| Compound | Symmetry | Functional | Remark | E_f [eV per atom] | lab value |
|---|---|---|---|---|---|
| MgTlO₆Br | P312 | DFT (PBEsol) | - | -0.59 | - |
| KLiPdF₆ | P312 | mBEEF | - | -2.36 | - |
| W₄SiGe₇ | Imm2 | DFT (PBEsol) | - | -0.07 | - |
| CdMg3O4 | P-4m2 | r2SCAN meta-GGA | - | -2.40 | - |
| TiNbCu₆ | P4/mmm | HSE06 hybrid DFT | - | 0.08 | - |
| MgCaO2 | Pmmn | PBEsol+D3(BJ) | doubtful: it includes the strain energy of another functional's geometry | -3.00 | - |
| Al₂B | P6₃/mmc | r2SCAN meta-GGA | doubtful: it includes the strain energy of another functional's geometry | 0.19 | - |
| PbBi2HfO6 | R3 | HSE06 hybrid DFT | - | -1.74 | - |
| Ag₂ZnSiS₂Se₂ | C2 | HSE06 hybrid DFT | - | -0.53 | - |
| AlHCl | I4/mmm | PET-MAD-S 1.6 (machine-learned potential) | - | -0.20 | - |
| LaYAg2 | P4/mmm | HSE06 hybrid DFT | doubtful: it includes the strain energy of another functional's geometry | -0.31 | - |
| Ag2CuMg | Pmm2 | DFT (PBEsol) | - | -0.05 | - |
| chalcopyrite CuGaSe2 | I-42d | PET-OMAD-S (machine-learned potential) | - | -0.45 | formation enthalpy -316.6 kJ/mol |
| LaAg₂HgSi | I4mm | PET-OMat-S (machine-learned potential) | - | -0.31 | - |
| SrMgIn₂ | Fm3̄m | DFT (PBEsol) | - | -0.32 | - |
| Ta₂MnRu | Fm3̄m | r2SCAN meta-GGA | - | -0.23 | - |